DFT results

1. In2Al2GaP4As (space group Imm2): DFT-LDA (remark: doubtful: it includes the strain energy of another functional's geometry) energy of mixing from In2Al3P4As and In2Ga3P4As in the Imm2 structure -2.613 meV/atom